Simulation summary

| Crystal | Case | Theory | Result |
|---|---|---|---|
| Hf<sub>0.5</sub>Zr<sub>0.5</sub>O<sub>2</sub> (polar orthorhombic, No. 29) doped with Al and P on 3.12% and 3.12% of the cation sites respectively | fully relaxed, single Hf<sub>15</sub>Zr<sub>15</sub>AlPO<sub>64</sub> SQS | r2SCAN+rVV10 | effective coordination number of P 4.0; mean bond length of P 1.554 Å; effective coordination number of O 3.1; mean bond length of O 2.083 Å |
| held-flat layered hexagonal Al<sub>0.75</sub>Sc<sub>0.25</sub>N with P on the anion site at 2.08% occupancy | fully relaxed, single Al<sub>36</sub>Sc<sub>12</sub>PN<sub>47</sub> SQS | r2SCAN+rVV10 | effective coordination number of P 5.0; mean bond length of P 2.268 Å |